Simulation summary

Compound	Symmetry	Method	Result
SbTe2	Cmce	r²SCAN+rVV10	unscreened intraband plasma energy 5.10 eV; minimum principal-axis bare plasma energy ħω_p,min 2.72 eV; ħω of the lowest plasmon 16.72 eV; localized surface plasmon resonance quality factor −ε_1/ε_2 at 633 nm 0.29; solar energy absorption of an opaque layer 40 %; daylight transmittance of a 10 nm film 19 %
HfNb3Mo2	P4/mmm	r²SCAN	unscreened intraband plasma energy 5.75 eV; minimum principal-axis bare plasma energy ħω_p,min 4.25 eV; ħω of the lowest plasmon 12.12 eV; localized surface plasmon resonance quality factor −ε_1/ε_2 at 633 nm 0.15; solar energy absorption of an opaque layer 34 %; daylight transmittance of a 10 nm film 15 %
Sc2AgZn	Fm-3m	r²SCAN	unscreened intraband plasma energy 5.16 eV; ħω of the lowest plasmon 12.42 eV; localized surface plasmon resonance quality factor −ε_1/ε_2 at 633 nm 0.01; solar energy absorption of an opaque layer 47 %; daylight transmittance of a 10 nm film 40 %; mean imaginary dielectric constant ε₂ due to interband transitions at wavelengths of 800 to 2500 nm 9.6
VMoRu2	P4/mmm	r²SCAN	unscreened intraband plasma energy 5.18 eV; minimum principal-axis bare plasma energy ħω_p,min 3.68 eV; ħω of the lowest plasmon 10.62 eV; localized surface plasmon resonance quality factor −ε_1/ε_2 at 633 nm 0.03; solar energy absorption of an opaque layer 33 %; daylight transmittance of a 10 nm film 10 %
Sc8CO4N3	R-3m	r²SCAN	unscreened intraband plasma energy 5.28 eV; minimum principal-axis bare plasma energy ħω_p,min 4.95 eV; ħω of the lowest plasmon 2.12 eV; spectral width of the transmission window above the plasmon 0.49 eV; localized surface plasmon resonance quality factor −ε_1/ε_2 at 633 nm 1.1; solar energy absorption of an opaque layer 42 %
Y4Pt2Zn	R-3m	r²SCAN	unscreened intraband plasma energy 3.46 eV; minimum principal-axis bare plasma energy ħω_p,min 3.39 eV; ħω of the lowest plasmon 12.19 eV; localized surface plasmon resonance quality factor −ε_1/ε_2 at 633 nm 0.63; solar energy absorption of an opaque layer 42 %; daylight transmittance of a 10 nm film 50 %
Li2CdSn	Fm-3m	r²SCAN	unscreened intraband plasma energy 6.54 eV; ħω of the lowest plasmon 11.04 eV; localized surface plasmon resonance quality factor −ε_1/ε_2 at 633 nm 0.35; solar energy absorption of an opaque layer 30 %; daylight transmittance of a 10 nm film 12 %; mean imaginary dielectric constant ε₂ due to interband transitions at wavelengths of 800 to 2500 nm 15
YTiCo	P4/nmm	r²SCAN	unscreened intraband plasma energy 3.52 eV; minimum principal-axis bare plasma energy ħω_p,min 3.26 eV; ħω of the lowest plasmon 14.15 eV; localized surface plasmon resonance quality factor −ε_1/ε_2 at 633 nm 0.01; solar energy absorption of an opaque layer 46 %; daylight transmittance of a 10 nm film 29 %
BaPt3Ge3	Pm-3n	r²SCAN	unscreened intraband plasma energy 3.20 eV; ħω of the lowest plasmon 11.86 eV; localized surface plasmon resonance quality factor −ε_1/ε_2 at 633 nm 0.72; solar energy absorption of an opaque layer 33 %; daylight transmittance of a 10 nm film 35 %; mean imaginary dielectric constant ε₂ due to interband transitions at wavelengths of 800 to 2500 nm 45
La2TiIr3Si4	P-4m2	r²SCAN	unscreened intraband plasma energy 3.67 eV; minimum principal-axis bare plasma energy ħω_p,min 2.04 eV; ħω of the lowest plasmon 16.16 eV; solar energy absorption of an opaque layer 45 %; daylight transmittance of a 10 nm film 30 %; hyperbolic bandwidth 0.00 eV
Sr4Mg3Pd2	C2/m	r²SCAN	unscreened intraband plasma energy 3.21 eV; minimum principal-axis bare plasma energy ħω_p,min 3.02 eV; ħω of the lowest plasmon 8.07 eV; localized surface plasmon resonance quality factor −ε_1/ε_2 at 633 nm 1.1; solar energy absorption of an opaque layer 33 %; daylight transmittance of a 10 nm film 49 %
ZrPd2Zn	Pmmn	r²SCAN	unscreened intraband plasma energy 4.19 eV; minimum principal-axis bare plasma energy ħω_p,min 4.00 eV; ħω of the lowest plasmon 13.11 eV; solar energy absorption of an opaque layer 45 %; daylight transmittance of a 10 nm film 23 %; hyperbolic bandwidth 0.00 eV
La8Rh3IrAu4	R-3m	r²SCAN	unscreened intraband plasma energy 3.43 eV; minimum principal-axis bare plasma energy ħω_p,min 3.23 eV; ħω of the lowest plasmon 11.05 eV; localized surface plasmon resonance quality factor −ε_1/ε_2 at 633 nm 0.42; solar energy absorption of an opaque layer 44 %; daylight transmittance of a 10 nm film 32 %
MgIn4Sn3	Immm	r²SCAN	unscreened intraband plasma energy 7.63 eV; minimum principal-axis bare plasma energy ħω_p,min 6.28 eV; ħω of the lowest plasmon 11.91 eV; localized surface plasmon resonance quality factor −ε_1/ε_2 at 633 nm 1.7; solar energy absorption of an opaque layer 14 %; daylight transmittance of a 10 nm film 14 %
Pd8GaBi2	C2/m	r²SCAN	unscreened intraband plasma energy 4.22 eV; minimum principal-axis bare plasma energy ħω_p,min 4.00 eV; localized surface plasmon resonance quality factor −ε_1/ε_2 at 633 nm 0.39; solar energy absorption of an opaque layer 36 %; daylight transmittance of a 10 nm film 26 %; hyperbolic bandwidth 0.00 eV
Zr3Pd	Pm-3n	r²SCAN	unscreened intraband plasma energy 4.02 eV; ħω of the lowest plasmon 12.73 eV; localized surface plasmon resonance quality factor −ε_1/ε_2 at 633 nm 0.39; solar energy absorption of an opaque layer 32 %; daylight transmittance of a 10 nm film 19 %; mean imaginary dielectric constant ε₂ due to interband transitions at wavelengths of 800 to 2500 nm 53